DFT results

DFT (LDA) predicts that a RuNiBaGe2(100) slab [I-4m2] (slab thickness = 8.1 Å) (remark: doubtful: it includes the strain energy of another functional's geometry) has a surface energy of 1.3 J/m2.
PET-OMat-S (machine-learned potential) predicts that a TiW2HfO8(001) slab [Immm] (slab thickness = 6.9 Å) has a surface energy of 0.8 J/m2.
PET-OMat-S+D3(BJ) (machine-learned potential) predicts that a chalcopyrite zinc tin nitride(110) slab (slab thickness = 5.0 Å) has a surface energy of 1.8 J/m2.
optPBE-vdW gives a CoTiGe2(100) slab [P4/nmm] (slab thickness = 7.4 Å) (remark: doubtful: it includes the strain energy of another functional's geometry) a surface energy of 1.6 J/m2.